First-principles data

crystal & space group & functional & remark & result \\
\hline
Ir3 Ti4 & P-1 & DFT (r2SCAN) & - & bulk modulus 221 GPa \\
CuCd2GaSe4 & I-42m & DFT (r2SCAN) & - & density 5.56 g/cm³; energy above competing phases 22 meV/atom; cohesive energy 3.02 eV/atom \\
XA-type Fe2CoSi & - & r2SCAN+DMFT at 600 K with a fixed double counting, paramagnetic & - & paramagnet's gap by DMFT 0.0 eV; largest instantaneous local moment along one axis by DMFT 2.61 μB; paramagnet's largest lasting local moment along one axis by DMFT 2.33 μB \\
(130)-oriented Ca1 P3 Rh5 surface & Cmcm & DFT (r2SCAN) & - & work function 4.39 eV \\
(100)-oriented Hg1 N1 Sc3 surface & Pm-3m & DFT (r2SCAN) & - & surface energy 1.59 J/m2 \\
Ba1 O3 Ta1 & Pm-3m & derived from r2SCAN and from the RPA on formation and cohesion (on r2SCAN's orbitals) & - & disagreement between the RPA's formation energy and the functional's 0.033 eV per atom \\
Cr1 F6 Mg1 & R-3 & r2SCAN+U & - & mean voltage with Li down to 1.5 V 3.02 V; capacity for Li down to 1.5 V 563 mAh/g; change of volume with Li down to 1.5 V 13 % \\
La3RuSi3 & C2/m & DFT (r2SCAN) & the magnetic order is undecided & largest atomic moment 0.18 μB; magnetisation 0.00 T; size of the spin polarisation at Fermi level 0.00 %; lead of parallel spins over the best other order 0.0 meV per magnetic atom \\